- cubic Bi4Hg3Sr3 (I-43d, #220): r2SCAN+rVV10 calculated electronic band gap 0.07 eV
- hexagonal CuSrP (P63/mmc, #194): GGA-PBE volumetric mass density 4.80 g cm⁻³, cohesive energy per atom 3.71 eV per atom, density of states at the Fermi level 0.09 per eV per atom
- monoclinic ScTl3F6 (C2/m, #12), non-spin-polarized: r2SCAN meta-GGA calculated electronic band gap 4.06 eV
- cubic ordered Cs0.5Rb0.5Au (Fm-3m, #225): r2SCAN+rVV10 volumetric mass density 7.29 g cm⁻³, cohesive energy per atom 2.58 eV per atom
- monoclinic Ni9O10 (C2/m, #12): r2SCAN+U enthalpy of formation -1.12 eV per atom
- Ta3Co2Ge3C (P63/mcm): r2SCAN meta-GGA volumetric mass density 12.23 g cm⁻³, decomposition energy ΔE_d (compound minus competing phases) 217 meV atom⁻¹, cohesive energy per atom 6.09 eV per atom, density of states at the Fermi level 0.26 per eV per atom
- IrI3 (C2/m): r2SCAN+D4 volumetric mass density 7.14 g cm⁻³, decomposition energy ΔE_d (compound minus competing phases) -89 meV atom⁻¹; vs observed: density 7.4 g/cm³ (monoclinic)
- ferroelectric CsH2PO4: r2SCAN meta-GGA electronic dielectric permittivity ε_el (r2SCAN meta-GGA) 2.31
- tetragonal Ca3SeS2 (I4/mmm, #139): HSEsol enthalpy of formation -2.32 eV per atom
- tetragonal CoSr2O2Cl2 (I4/mmm, #139): r2SCAN+U+rVV10 volume per atom 17.6 Å3/atom
- tetragonal FeCoN2 (I-42d, #122): r2SCAN meta-GGA bulk modulus 147 GPa
- monoclinic Bi2Rh: GGA-PBE magnetic moment per atom 0.00 μB per atom